First-principles data

When vanadium substituting for Ti in antiferrodistortive TiSrO3 (charge -1, spin 1, about C1 symmetry, nucleus: O with 1 Ti at 1.85 Å, 1 V at 2.02 Å and 3 Sr at 2.64 to 2.76 Å, 2.02 Å from the atom with the most spin) is calculated with r2SCAN on HSE06 geometries (remark: some of the distortion may be the host's own; in a test radical the isotropic part was over 25% off the all-electron value), the ¹⁷O A_iso is 1.39 MHz and the axial component of the ¹⁷O hyperfine tensor, (A∥ − A_iso)/2 is 0.26 MHz.
We ran hybrid DFT (HSE06) on a complex of Sc substituting for Hf and F substituting for O in monoclinic HfO2 (P21/c) (charge +1, spin 1/2, on the O site with 3 Hf at a mean 2.08 Å, about C1 symmetry, nucleus: O with 3 Hf at 2.05 to 2.12 Å, 2.72 Å from the atom with the most spin) and found that its ¹⁷O A_iso is -4.29 MHz, its axial component of the ¹⁷O hyperfine tensor, (A∥ − A_iso)/2 is -6.64 MHz, its ¹⁷O nuclear quadrupole coupling e²Qq/h is 0.66 MHz, its electric field gradient asymmetry parameter is 0.88, its net spin within the atom's Voronoi cell is 0.036 electrons and its s-projected spin magnetization within the atom's PAW sphere is 0.001 electrons.
When Mn substituting for Y in cubic Y2O3 (charge -1, spin 5/2, on the Y site with 6 O at a mean 2.28 Å, about S6 symmetry, nucleus: O with 3 Y at 2.22 to 2.29 Å and 1 Mn at 2.30 Å, 2.3 Å from the atom with the most spin, mean of 6 alike) is calculated with PBEsol on HSE06 geometries, the ¹⁷O A_iso is -5.89 MHz, the axial component of the ¹⁷O hyperfine tensor, (A∥ − A_iso)/2 is -0.84 MHz, the ¹⁷O nuclear quadrupole coupling e²Qq/h is -1.73 MHz and the net spin within the atom's Voronoi cell is 0.056 electrons.
We ran DD-PBE0 on HSE06 geometries on Rh substituting for Al in α-Al2O3 (R-3c) (charge -1, spin 1/2, about C1 symmetry, nucleus: O with 4 Al at 1.81 to 2.01 Å, 4.27 Å from the atom with the most spin) and found that its ¹⁷O A_iso is -3.85 MHz, its axial component of the ¹⁷O hyperfine tensor, (A∥ − A_iso)/2 is -0.59 MHz and its net spin within the atom's Voronoi cell is 0.003 electrons.
We ran hybrid DFT (HSE06) on Mo substituting for Zr in baddeleyite (ZrO2) (charge 0, spin 1, about C1 symmetry, nucleus: O with 1 Mo at 2.02 Å and 2 Zr at 2.07 to 2.17 Å, 2.02 Å from the atom with the most spin) and found that its ¹⁷O A_iso is -1.42 MHz, its axial component of the ¹⁷O hyperfine tensor, (A∥ − A_iso)/2 is -2.48 MHz, its ¹⁷O nuclear quadrupole coupling e²Qq/h is -2.31 MHz, its electric field gradient asymmetry parameter is 0.73, its net spin within the atom's Voronoi cell is 0.049 electrons and its p-orbital spin population in the atom's PAW sphere is 0.015 electrons.
When Tc substituting for Sn in tetragonal rutile SnO2 (charge +2, spin 1/2, about D2h symmetry, nucleus: O with 3 Sn at 2.04 to 2.10 Å, 3.78 Å from the atom with the most spin, mean of 4 alike) is calculated with PBEsol on HSE06 geometries, the ¹⁷O A_iso is -9.85 MHz, the axial component of the ¹⁷O hyperfine tensor, (A∥ − A_iso)/2 is -2.54 MHz, the ¹⁷O nuclear quadrupole coupling e²Qq/h is 6.78 MHz and the net spin within the atom's Voronoi cell is 0.015 electrons.
When a complex of N substituting for O and F substituting for O in ordered Hf0.5Zr0.5O2 (Pc) (polar orthorhombic phase, Hf and Zr in alternate (001) planes, charge +1, spin 1/2, on the O site with 1 Hf and 2 Zr at a mean 2.11 Å and the O site with 2 Hf and 1 Zr at a mean 2.11 Å, about C1 symmetry, nucleus: O with 2 Hf at 2.14 to 2.23 Å and 2 Zr at 2.14 to 2.26 Å, 2.79 Å from the atom with the most spin) is calculated with DD-PBE0 on HSE06 geometries (remark: this charge is never the stable one), the ¹⁷O A_iso is -10.3 MHz, the axial component of the ¹⁷O hyperfine tensor, (A∥ − A_iso)/2 is -4.26 MHz, the ¹⁷O nuclear quadrupole coupling e²Qq/h is -1.56 MHz and the net spin within the atom's Voronoi cell is 0.025 electrons.
We ran hybrid DFT (HSE06) on Be on Ga's site next to Si on Ga's site in beta-Ga2O3 (C2/m) (charge +1, spin 1/2, on the Ga site with 4 O at a mean 1.84 Å and the Ga site with 4 O at a mean 1.84 Å, about Cs symmetry, nucleus: O with 1 Be at 1.60 Å and 2 Ga at 1.83 to 1.93 Å, 2.7 Å from the atom with the most spin, mean of 2 alike) and found that its ¹⁷O A_iso is -3.20 MHz, its axial component of the ¹⁷O hyperfine tensor, (A∥ − A_iso)/2 is -4.05 MHz, its ¹⁷O nuclear quadrupole coupling e²Qq/h is 5.56 MHz, its electric field gradient asymmetry parameter is 0.40, its net spin within the atom's Voronoi cell is 0.021 electrons and its s-projected spin magnetization within the atom's PAW sphere is 0.001 electrons.